- monoclinic C10H8I2N2Pt in C2/c, #15: HSE06 (remark: doubtful) hole eff. mass (directional harmonic avg.) 2.698 m_0
- monoclinic ruthenium(VIII) oxide (RuO4) in C2/c, #15, +2% biaxial strain in the (001) plane: rev-vdW-DF2 E_strain 0.210 meV/atom, mean in-plane normal stress in the tension-positive convention 0.441 GPa
- rhombohedral Fe2Co2Sn intermetallic in R-3m, #166: HSE03 computed bandgap 0.00 eV
- monoclinic La2Au2Cu intermetallic in C2/m, #12: HSE06 DOS within ~0.2 eV of E_F 0.603 states/eV per atom